According to r2SCAN meta-GGA, the LiCuAl2Ge4N8(1-10) surface [P1, #1] (remark: may be polar) has a surface energy of 1.95 J/m².
According to r2SCAN meta-GGA, the KNbTe2(10-12) surface [P63/mmc, #194] has a surface energy of 0.37 J/m².
According to r2SCAN meta-GGA, the Fe3Al(102) surface [P4/mmm, #123] has a surface energy of 2.25 J/m².
At the r2SCAN meta-GGA level, the FeRuIrGe(001) surface [P4/nmm, #129] shows a surface energy of 1.37 J/m².
According to r2SCAN+rVV10, the ordered Cs0.25Rb0.75CdCl3(301) surface [Im-3, #204] has a surface energy of 0.37 J/m².
According to r2SCAN meta-GGA, the orthorhombic ZnSnN2(100) surface [Pna21, #33] has a surface energy of 1.65 J/m².
According to r2SCAN meta-GGA, the TiNi2Rh(110) surface [P4/mmm, #123] has a surface energy of 2.67 J/m².
At the r2SCAN meta-GGA level, the (213) surface of ZnB2O4 [I-4] (remark: may be polar) shows a surface energy of 1.21 J/m².